First-principles data

We ran HSE06 ΔSCF on r2SCAN+rVV10 geometries on a surface Y atom (bonded to 5 O; 1.1 Å below the surface's top heavy atom; one of 3 alike) of surface-fluorinated bixbyite Y2O3(111) (3.1 F_br/nm²) (remark: its lab check passed, but had no case like this; less sure for a transition metal in a compound) and found that its Y 3d5/2 core-level shift with respect to the substrate line is 0.06 eV.